Simulation summary

clean NiSi(010) slab (Miller indices referred to the Pnma cell with b shortest), surface Ni atom (bonded to H and 4 Si, and to Al of the adsorbate; 0.2 Å above the adsorbate-free surface's top heavy atom) beside intact adsorbed AlH3(NMe3), surface coverage 0.89 nm⁻² by r²SCAN ΔSCF on r²SCAN+rVV10 geometries (remark: its lab check passed, but had no case like this; the thin slab distorts; the surface is metastable, as it has a lower form; at best metastable, as a reacted form is lower) → Ni 2p3/2 relative binding energy (substrate line set to zero) -0.29 eV, Ni 2p3/2 initial-state shift vs. the substrate line -0.30 eV, relaxation contribution to the Ni 2p3/2 chemical shift with respect to the substrate peak 0.01 eV